SrSiAs2O8 (space group C2/m); HSE06 (remark: doubtful: it includes the strain energy of another functional's geometry); formation energy per atom -2.05 eV per atom
RbCsH2Br4 (space group #97); HSE06; formation energy per atom -1.16 eV per atom
Au2MgCa (space group #166); mBEEF (remark: doubtful: it includes the strain energy of another functional's geometry); formation energy per atom -0.78 eV per atom
Rb2Cu2HfTe4 (space group C2/m); PET-OMat-S (machine-learned potential); formation energy per atom -0.70 eV per atom
TiZrHf2Se8 (space group #12); LDA (remark: doubtful: it includes the strain energy of another functional's geometry); formation energy per atom -1.25 eV per atom
CoGaSn (space group Ima2); BEEF-vdW; formation energy per atom -0.07 eV per atom
Au2CuTe4 (space group #12); PET-OMAD-S (machine-learned potential); formation energy per atom -0.02 eV per atom
SnAl2MgO6 (space group #146); LDA; formation energy per atom -2.91 eV per atom
Sc2Rh4Pt2B (space group I4/mmm); r2SCAN+SOC (remark: doubtful: it includes the strain energy of another functional's geometry); formation energy per atom -0.93 eV per atom
Pd2ZrSr (space group #123); MACE-MPA-0 (machine-learned potential); formation energy per atom -0.60 eV per atom
Ir10Ta3Hf3 (space group #10); HSE06 (remark: doubtful: it includes the strain energy of another functional's geometry); formation energy per atom -0.88 eV per atom
Zn2Cu7Sc3 (space group #166); vdW-DF2 (remark: doubtful: it includes the strain energy of another functional's geometry); formation energy per atom -0.15 eV per atom
Mo2P3As (space group Cm); PET-OMAD-S (machine-learned potential); formation energy per atom -0.54 eV per atom
Ca4GeSe5 (space group #79); PBEsol; formation energy per atom -1.66 eV per atom
CoNbGe (space group #216); r2SCAN+rVV10 (remark: doubtful: it includes the strain energy of another functional's geometry); formation energy per atom -0.53 eV per atom
B-tantalum pentoxide; HSE06; formation energy per atom -2.96 eV per atom [lab value: Ta2O5 (phase not stated): formation enthalpy -3.02 eV/atom (298 K)]
Ga5CoIr6 (space group #71); r²SCAN (remark: doubtful: it includes the strain energy of another functional's geometry); formation energy per atom -0.40 eV per atom
In3Sc2Sr (space group #123); PBEsol; formation energy per atom -0.46 eV per atom
NbSc2Si2 (space group #127); r²SCAN; formation energy per atom -0.72 eV per atom
LuRb3F6 (space group #12); rev-vdW-DF2 (remark: doubtful: it includes the strain energy of another functional's geometry); formation energy per atom -3.39 eV per atom
SnGaCu (space group #166); HSE06 (remark: doubtful: it includes the strain energy of another functional's geometry); formation energy per atom 0.00 eV per atom
barium titanate (BaTiO3) (space group #20); PBEsol; formation energy per atom -3.21 eV per atom [lab value: BaTiO3 (P4mm): formation enthalpy -1653 kJ/mol, or -3.4266 eV/atom (298 K)]
Sn4PbS5 (space group #79); MS1 (remark: doubtful: it includes the strain energy of another functional's geometry); formation energy per atom -0.35 eV per atom
TaSn3SSe7 (space group Pm), sheet, 1 layer; r²SCAN (remark: doubtful: it includes the strain energy of another functional's geometry); formation energy per atom -0.53 eV per atom
Cd3MgS2Te2 (space group #8); r²SCAN; formation energy per atom -0.84 eV per atom
SnSi3 (space group #1); BEEF-vdW (remark: doubtful: it includes the strain energy of another functional's geometry); formation energy per atom 0.28 eV per atom
KGeO6I (space group #149); MACE-MPA-0 (machine-learned potential); formation energy per atom -1.27 eV per atom
SrAgCu2Sb2 (space group P-3m1); r2SCAN+SOC (remark: doubtful: it includes the strain energy of another functional's geometry); formation energy per atom -0.35 eV per atom
chalcopyrite AgAlSe2 (space group I-42d); r²SCAN; formation energy per atom -0.74 eV per atom
Pd2PtMg3 (space group #123); LDA (remark: doubtful: it includes the strain energy of another functional's geometry); formation energy per atom -0.76 eV per atom
GaSeF (space group Pnnm), sheet, 1 layer; r2SCAN+D3(BJ); formation energy per atom -1.50 eV per atom
InY3Mg2 (space group #123); AM05 (remark: doubtful: it includes the strain energy of another functional's geometry); formation energy per atom -0.26 eV per atom